Simulation summary

Formula; Symmetry; Case; Theory; Result
ZrW₂; P6₃/mmc, No. 194; -; PET-OMat-S (machine-learned potential); bulk modulus B0 198 GPa
layered LiRhO₂; R-3m, No. 166; Cd_Li center, 1 out of 13; PET-OMat-S (machine-learned potential); substitution energy E_sub 3.4 eV